## Ir3Si(001) [I4/mcm] on Nb3Te4(10-10) [P6_3/m]
r2SCAN+rVV10 results
work of interfacial separation: 2.39 J m⁻²
shortest film–substrate distance: 2.58 Å
ΔΦ (Ir3Si relative to Nb3Te4): 1.75 eV